Computed values

* hexagonal Cu$_3$P, geometry optimized at the r²SCAN level: PBEsol + Boltzmann transport with a constant mean free path (remark: the same calculation in r2SCAN missed its lab check) 295 K Hall concentration (unsigned, from the mean Hall coefficient) 0.139 ×10²² cm⁻³, Hall mobility per nanometre of carrier mean free path (T = 295 K) 7.79 cm²/Vs
* CaZn2 (space group P63/mmc), r2SCAN structure: LAK + Boltzmann transport with a constant mean free path (remark: the same calculation in r2SCAN missed its lab check) 295 K Hall concentration (unsigned, from the mean Hall coefficient) 3.06 ×10²² cm⁻³, Hall mobility per nanometre of carrier mean free path (T = 295 K) 1.35 cm²/Vs
* Na-Ag compound NaAg$_2$ (space group No. 227), geometry optimized at the r²SCAN level: HSE06 + Boltzmann transport with a constant mean free path (remark: the same calculation in r2SCAN missed its lab check) 295 K Hall concentration (unsigned, from the mean Hall coefficient) 3.55 ×10²² cm⁻³, Hall mobility per nanometre of carrier mean free path (T = 295 K) 1.27 cm²/Vs
* Zr-Zn-Sn compound Zr$_5$ZnSn$_3$ (space group No. 193), geometry optimized at the r²SCAN level: r2SCAN + Boltzmann transport with a constant mean free path (remark: this method missed its lab check; so anisotropic that a polycrystal's value can lie far from the mean) 295 K Hall concentration (unsigned, from the mean Hall coefficient) 2.04 ×10²² cm⁻³, Hall mobility per nanometre of carrier mean free path (T = 295 K) 1.42 cm²/Vs
* L10 IrNb, geometry optimized at the r²SCAN level: PBEsol + Boltzmann transport with a constant mean free path (remark: the same calculation in r2SCAN missed its lab check; the lattice has imaginary phonons at 295 K in one or more functionals) 295 K Hall concentration (unsigned, from the mean Hall coefficient) 9.10 ×10²² cm⁻³, Hall mobility per nanometre of carrier mean free path (T = 295 K) 1.18 cm²/Vs
* La-Mg-Ga compound LaMgGa (space group No. 189), geometry optimized at the r²SCAN level: PBEsol + Boltzmann transport with a constant mean free path (remark: the same calculation in r2SCAN missed its lab check; so anisotropic that a polycrystal's value can lie far from the mean) 295 K Hall concentration (unsigned, from the mean Hall coefficient) 0.219 ×10²² cm⁻³, Hall mobility per nanometre of carrier mean free path (T = 295 K) 3.04 cm²/Vs
* SrRu$_2$P$_2$ (strontium ruthenium phosphide) (space group No. 139), geometry optimized at the r²SCAN level: r2SCAN + SOC + Boltzmann transport with a constant mean free path (remark: the same calculation in r2SCAN missed its lab check) 295 K Hall concentration (unsigned, from the mean Hall coefficient) 3.50 ×10²² cm⁻³, Hall mobility per nanometre of carrier mean free path (T = 295 K) 0.877 cm²/Vs
* Mg-In compound Mg$_3$In (space group No. 166), geometry optimized at the r²SCAN level: LAK + Boltzmann transport with a constant mean free path (remark: the same calculation in r2SCAN missed its lab check) 295 K Hall concentration (unsigned, from the mean Hall coefficient) 12.3 ×10²² cm⁻³, Hall mobility per nanometre of carrier mean free path (T = 295 K) 0.407 cm²/Vs
* Re$_3$Ge$_7$ (rhenium germanide) (space group No. 63), r2SCAN-relaxed structure, a < b < c: HSE06 + Boltzmann transport with a constant mean free path (remark: the same calculation in r2SCAN missed its lab check; so anisotropic that a polycrystal's value can lie far from the mean) 295 K Hall concentration (unsigned, from the mean Hall coefficient) 0.502 ×10²² cm⁻³, Hall mobility per nanometre of carrier mean free path (T = 295 K) 1.47 cm²/Vs
* Li-Rh-Al compound LiRhAl$_2$ (space group No. 225), geometry optimized at the r²SCAN level: r2SCAN + Boltzmann transport with a constant mean free path (remark: this method missed its lab check) 295 K Hall concentration (unsigned, from the mean Hall coefficient) 10.6 ×10²² cm⁻³, Hall mobility per nanometre of carrier mean free path (T = 295 K) 0.703 cm²/Vs
* TaRuB (tantalum ruthenium boride) (space group No. 51), r2SCAN-optimized geometry with lattice parameters b < c < a: r2SCAN + SOC + Boltzmann transport with a constant mean free path (remark: the same calculation in r2SCAN missed its lab check; so anisotropic that a polycrystal's value can lie far from the mean) 295 K Hall concentration (unsigned, from the mean Hall coefficient) 1.54 ×10²² cm⁻³, Hall mobility per nanometre of carrier mean free path (T = 295 K) 2.90 cm²/Vs
* orthorhombic RuScSi, r2SCAN-relaxed structure, b < a < c: r2SCAN + Boltzmann transport with a constant mean free path (remark: this method missed its lab check; so anisotropic that a polycrystal's value can lie far from the mean) 295 K Hall concentration (unsigned, from the mean Hall coefficient) 1.58 ×10²² cm⁻³, Hall mobility per nanometre of carrier mean free path (T = 295 K) 2.91 cm²/Vs
* Y$_3$NiAl$_3$Ge$_2$ (yttrium nickel aluminum germanide) (space group No. 189), geometry optimized at the r²SCAN level: PBEsol + Boltzmann transport with a constant mean free path (remark: the same calculation in r2SCAN missed its lab check) 295 K Hall concentration (unsigned, from the mean Hall coefficient) 32.5 ×10²² cm⁻³, Hall mobility per nanometre of carrier mean free path (T = 295 K) 0.0889 cm²/Vs
* SrIrP (strontium iridium phosphide) (space group No. 198), geometry optimized at the r²SCAN level: LAK + Boltzmann transport with a constant mean free path (remark: the same calculation in r2SCAN missed its lab check) 295 K Hall concentration (unsigned, from the mean Hall coefficient) 0.645 ×10²² cm⁻³, Hall mobility per nanometre of carrier mean free path (T = 295 K) 2.55 cm²/Vs
* TaPt2 (space group Cmcm), r2SCAN structure, axes c < b < a: r2SCAN + SOC + Boltzmann transport with a constant mean free path (remark: the same calculation in r2SCAN missed its lab check) 295 K Hall concentration (unsigned, from the mean Hall coefficient) 5.31 ×10²² cm⁻³, Hall mobility per nanometre of carrier mean free path (T = 295 K) 0.704 cm²/Vs
* Li-In compound Li$_3$In$_2$ (space group No. 166), geometry optimized at the r²SCAN level: PBEsol + Boltzmann transport with a constant mean free path (remark: the same calculation in r2SCAN missed its lab check) 295 K Hall concentration (unsigned, from the mean Hall coefficient) 1.79 ×10²² cm⁻³, Hall mobility per nanometre of carrier mean free path (T = 295 K) 2.05 cm²/Vs
* Li2Pd3B (space group P4332), r2SCAN structure: r2SCAN + Boltzmann transport with a constant mean free path (remark: this method missed its lab check) 295 K Hall concentration (unsigned, from the mean Hall coefficient) 0.971 ×10²² cm⁻³, Hall mobility per nanometre of carrier mean free path (T = 295 K) 2.79 cm²/Vs
* CaPtSi (calcium platinum silicide) (space group No. 198), geometry optimized at the r²SCAN level: r2SCAN + Boltzmann transport with a constant mean free path (remark: this method missed its lab check) 295 K Hall concentration (unsigned, from the mean Hall coefficient) 0.685 ×10²² cm⁻³, Hall mobility per nanometre of carrier mean free path (T = 295 K) 2.44 cm²/Vs
* CuZrSiAs (space group No. 129), geometry optimized at the r²SCAN level: PBEsol + Boltzmann transport with a constant mean free path (remark: the same calculation in r2SCAN missed its lab check; so anisotropic that a polycrystal's value can lie far from the mean) 295 K Hall concentration (unsigned, from the mean Hall coefficient) 0.898 ×10²² cm⁻³, Hall mobility per nanometre of carrier mean free path (T = 295 K) 2.30 cm²/Vs
* MgAlSi (space group Pnma), r2SCAN structure, axes b < a < c: r2SCAN + Boltzmann transport with a constant mean free path (remark: this method missed its lab check; so anisotropic that a polycrystal's value can lie far from the mean) 295 K Hall concentration (unsigned, from the mean Hall coefficient) 4.51 ×10²² cm⁻³, Hall mobility per nanometre of carrier mean free path (T = 295 K) 0.935 cm²/Vs
* Ni3P-type Ta$_3$Ge, geometry optimized at the r²SCAN level: HSE06 + Boltzmann transport with a constant mean free path (remark: the same calculation in r2SCAN missed its lab check) 295 K Hall concentration (unsigned, from the mean Hall coefficient) 0.393 ×10²² cm⁻³, Hall mobility per nanometre of carrier mean free path (T = 295 K) 4.16 cm²/Vs
* CaSi2 (space group I41/amd), r2SCAN structure: PBEsol + Boltzmann transport with a constant mean free path (remark: the same calculation in r2SCAN missed its lab check) 295 K Hall concentration (unsigned, from the mean Hall coefficient) 6.33 ×10²² cm⁻³, Hall mobility per nanometre of carrier mean free path (T = 295 K) 0.467 cm²/Vs
* Nb, geometry optimized at the r²SCAN level: r2SCAN + SOC + Boltzmann transport with a constant mean free path (remark: the same calculation in r2SCAN missed its lab check) 295 K Hall concentration (unsigned, from the mean Hall coefficient) 6.57 ×10²² cm⁻³, Hall mobility per nanometre of carrier mean free path (T = 295 K) 2.39 cm²/Vs
* half-Heusler SnCuMg, geometry optimized at the r²SCAN level: PBEsol + Boltzmann transport with a constant mean free path (remark: the same calculation in r2SCAN missed its lab check) 295 K Hall concentration (unsigned, from the mean Hall coefficient) 3.32 ×10²² cm⁻³, Hall mobility per nanometre of carrier mean free path (T = 295 K) 1.76 cm²/Vs
* Zr$_5$Sb$_3$S (space group No. 193), geometry optimized at the r²SCAN level: r2SCAN + SOC + Boltzmann transport with a constant mean free path (remark: the same calculation in r2SCAN missed its lab check; so anisotropic that a polycrystal's value can lie far from the mean) 295 K Hall concentration (unsigned, from the mean Hall coefficient) 0.815 ×10²² cm⁻³, Hall mobility per nanometre of carrier mean free path (T = 295 K) 3.08 cm²/Vs
* Ca3Ir4Si4 (space group I-43m), r2SCAN structure: r2SCAN + Boltzmann transport with a constant mean free path (remark: this method missed its lab check; the bands' parts of the mean Hall coefficient nearly cancel, so unequal scattering could change even its sign) 295 K Hall concentration (unsigned, from the mean Hall coefficient) 4.92 ×10²² cm⁻³, Hall mobility per nanometre of carrier mean free path (T = 295 K) 0.380 cm²/Vs
* Ta$_2$CrB$_2$ (tantalum chromium boride) (space group No. 127), geometry optimized at the r²SCAN level: r2SCAN + Boltzmann transport with a constant mean free path (remark: this method missed its lab check; the bands' parts of the mean Hall coefficient nearly cancel, so unequal scattering could change even its sign) 295 K Hall concentration (unsigned, from the mean Hall coefficient) 2.02 ×10²² cm⁻³, Hall mobility per nanometre of carrier mean free path (T = 295 K) 1.07 cm²/Vs
* Hf3Au2Al (space group Fd-3m), r2SCAN structure: r2SCAN + Boltzmann transport with a constant mean free path (remark: this method missed its lab check; the bands' parts of the mean Hall coefficient nearly cancel, so unequal scattering could change even its sign) 295 K Hall concentration (unsigned, from the mean Hall coefficient) 2.23 ×10²² cm⁻³, Hall mobility per nanometre of carrier mean free path (T = 295 K) 0.921 cm²/Vs
* LuPt$_2$Si (lutetium platinum silicide) (space group No. 62), DFT structure at the r2SCAN level, a axis longest and c shortest: HSE06 + Boltzmann transport with a constant mean free path (remark: the same calculation in r2SCAN missed its lab check) 295 K Hall concentration (unsigned, from the mean Hall coefficient) 1.43 ×10²² cm⁻³, Hall mobility per nanometre of carrier mean free path (T = 295 K) 1.88 cm²/Vs
* Y-Ni-In compound Y$_2$Ni$_2$In (space group No. 65), r2SCAN-optimized geometry with lattice parameters c < a < b: HSE06 + Boltzmann transport with a constant mean free path (remark: the same calculation in r2SCAN missed its lab check; so anisotropic that a polycrystal's value can lie far from the mean) 295 K Hall concentration (unsigned, from the mean Hall coefficient) 4.14 ×10²² cm⁻³, Hall mobility per nanometre of carrier mean free path (T = 295 K) 1.06 cm²/Vs
* PtIn2 (space group Fm-3m), r2SCAN structure: PBEsol + Boltzmann transport with a constant mean free path (remark: the same calculation in r2SCAN missed its lab check) 295 K Hall concentration (unsigned, from the mean Hall coefficient) 9.78 ×10²² cm⁻³, Hall mobility per nanometre of carrier mean free path (T = 295 K) 0.672 cm²/Vs
* KPb2 (space group P63/mmc), r2SCAN structure: LAK + Boltzmann transport with a constant mean free path (remark: the same calculation in r2SCAN missed its lab check) 295 K Hall concentration (unsigned, from the mean Hall coefficient) 5.24 ×10²² cm⁻³, Hall mobility per nanometre of carrier mean free path (T = 295 K) 0.542 cm²/Vs